First-principles data

At the r2SCAN ΔSCF on r2SCAN+rVV10 geometries level, a surface Pd atom (bonded to 9 Pd, and to C of the adsorbate; 0.1 Å above the adsorbate-free surface's top heavy atom; one of 4 alike) beside the adsorbed product of the step CoCp(CO)2 → Co(C5H5)(CO)* + CO* on bare Pd(111) slab (θ = 0.95 nm⁻²) (remark: its lab check passed, but had no case like this; may be in another magnetic state; the product may have lower forms) shows a core-level Pd 3d5/2 binding energy (from the Fermi level, calibrated to one measured line) of 335.55 eV, a core-level Pd 3d5/2 binding-energy shift (relative to the substrate's own line) of 0.46 eV, an initial-state part of the Pd 3d5/2 shift (relative to the substrate's own line) of -0.02 eV and a final-state (screening) part of the Pd 3d5/2 shift (relative to the substrate's own line) of 0.48 eV.